Calculated properties

formula & space group & system & theory & result \\
\hline
(10$\bar{1}$0)-oriented Zr$_2$TiN surface & #194 & 11.0 Å thick film & r2SCAN+D3(BJ) & density of states within about 0.2 eV of the Fermi level 1.122 states/eV per atom \\
Pd5BiSe2 & I4/mmm & sheet, 3 layers & HSE06+D3(BJ) & density of states within about 0.2 eV of the Fermi level 0.397 states/eV per atom \\
TiF & #166 & - & MS-PBEl & density of states within about 0.2 eV of the Fermi level 0.325 states/eV per atom; mean Fermi velocity 1.676 10⁵ m/s \\
RhPtPd$_2$Ga$_2$ & - & slab model of the (110) surface, ~7 Å thick, indexed on the ordered crystal's axes, outermost Ga replaced by In & PBEsol & density of states within about 0.2 eV of the Fermi level 0.663 states/eV per atom \\